Calculated properties

K₂NaTiOF₅ in I4mm, (100) facet, 5.9 Å thick layer | PBEsol | valence band maximum below the vacuum level: 6.68 eV
SnPt3S8, neutral S vacancy (site 2 of 4) in a sheet, 36-atom cell | HSE03+SOC | valence band maximum below the vacuum level: 6.19 eV
AgCuF6 in R-3, (10-10) surface, 6.1 Å film | HSE06 | valence band maximum below the vacuum level: 10.01 eV
SbAt₃ in R3̄, atomically thin sheet, 1-layer slab | HSE06+D3(BJ) | valence band maximum below the vacuum level: 6.24 eV
Ba2HgSb2 in Cmc21, (100) surface, 9.7 Å film | HSE06 | valence band maximum below the vacuum level: 3.99 eV
InSbSe3 in Cmc21, sheet, 1 layer | LDA | valence band maximum below the vacuum level: 5.46 eV
Cr₂InCl₆ in P3̄1m, (112̄0) facet, 12.4 Å thick layer | HISS (remark: doubtful: this k-mesh is coarse for a metal) | valence band maximum below the vacuum level: 7.33 eV
BiInSb₂Se₆ in Cm, atomically thin sheet, 1-layer slab | r2SCAN+D3(BJ) (remark: doubtful) | valence band maximum below the vacuum level: 5.60 eV
Ba₂InO₃Br in P4/nmm, (100) facet, 4.2 Å thick layer | N12-SX | valence band maximum below the vacuum level: 5.91 eV
CsZnAs in P6̄m2, (112̄0) facet, 6.3 Å thick layer | vdW-DF3-opt1 | valence band maximum below the vacuum level: 3.56 eV
ordered In₀.₂₅Al₀.₇₅P in Cm, (010) facet, 5.9 Å thick layer | PBEsol | valence band maximum below the vacuum level: 5.69 eV
K₂HgSeTe in P2₁/m, (010) facet, 9.1 Å thick layer | HSE06 | valence band maximum below the vacuum level: 5.16 eV
Rb₂PdSSe in Cmc2₁, (100) facet, 3.7 Å thick layer | HSE06 | valence band maximum below the vacuum level: 3.28 eV
Bi₅SbS₃Te₆ in Cm, atomically thin sheet, 1-layer slab | r2SCAN+D3(BJ) (remark: doubtful) | valence band maximum below the vacuum level: 5.33 eV
MgZn₂F₆ in P3̄1m, (101̄0) facet, 13.3 Å thick layer | r2SCAN+D4 | valence band maximum below the vacuum level: 8.01 eV
K2UO4 in I4/mmm, (001) surface, 13.2 Å film | HSEsol | valence band maximum below the vacuum level: 4.85 eV
HBiSe₂O₆ in Cc, atomically thin sheet, 3-layer | rVV10 (remark: doubtful) | valence band maximum below the vacuum level: 4.87 eV
half-Heusler ScNiBi, (110) facet, 10.9 Å thick layer | HLE16 | valence band maximum below the vacuum level: 4.16 eV
KScSe2 in R-3m, (11-20) surface, 3.9 Å film | r²SCAN | valence band maximum below the vacuum level: 5.39 eV
MgPb₄S₂Se₃ in R3m, (112̄0) facet, 4.2 Å thick layer | vdW-DF2 (remark: doubtful: the cells may differ in a second way, such as a distortion that only some of them made, so their differences needn't come from the stated change) | valence band maximum below the vacuum level: 5.13 eV
CoSb₂O₃Br₂, Sb-site Pb (Pb(Sb)) in a sheet, 25% Pb doping | HSE06 (remark: not the ground state; doubtful) | valence band maximum below the vacuum level: 6.85 eV
Hg₂ZnSTe₂ in I4̄m2, (100) facet, 8.7 Å thick layer | mBEEF | valence band maximum below the vacuum level: 5.38 eV
SrO2 in Immm, (100) surface, 10.5 Å film | r²SCAN | valence band maximum below the vacuum level: 3.36 eV
Ba₃Lu₂O₆ in I4/mmm, (101) facet, 8.4 Å thick layer | r2SCAN+rVV10 | valence band maximum below the vacuum level: 4.26 eV
Bi₃InS₆ in P2₁/m, (010) facet, 8.0 Å thick layer | HSE06 | valence band maximum below the vacuum level: 6.09 eV
N₂S₃Cl₂ in P2₁, atomically thin sheet, 1-layer slab | r2SCAN+D4 (remark: doubtful) | valence band maximum below the vacuum level: 6.33 eV
Sb₃AsS₆, neutral As on the Sb site (As(Sb)) (3-fold site) in a sheet, 40-atom supercell | HISS (remark: doubtful) | valence band maximum below the vacuum level: 6.06 eV
CaO₃ in Aea2, (010) facet, 9.1 Å thick layer | r²SCAN | valence band maximum below the vacuum level: 5.31 eV
CdZnS2 in Pna21, (100) surface, 10.2 Å film | vdW-DF2 | valence band maximum below the vacuum level: 6.27 eV
Rb₂RhF₆ in P3̄m1, (112̄0) facet, 5.9 Å thick layer | WC | valence band maximum below the vacuum level: 5.43 eV
AsP₃ in Cm, atomically thin sheet, 3-layer | LDA (remark: doubtful) | valence band maximum below the vacuum level: 5.64 eV
SrBiBS4 in C2/m, (110) surface, 11.2 Å film | PBEsol+D3(BJ) | valence band maximum below the vacuum level: 5.45 eV